Simulation summary

The reaction O-H* + PCl3 → O-PCl2* + HCl on methylated amorphous SiO2 (a model of SiOCH), with 2.8 Si-CH3 and 1.4 OH per nm² (1.45 nm² cell, gas at 10 Pa) was studied in transition-state theory on rev-vdW-DF2//r2SCAN+rVV10 (remark: not checked against measurements; one patch of a glass that a learned potential made; the slab may have a lower form), where its Arrhenius activation energy of desorption of the gaseous product (250 °C) equals 0.18 eV and its log10 of the rate constant of desorption of the gaseous product in s⁻¹ (250 °C) equals 12.3.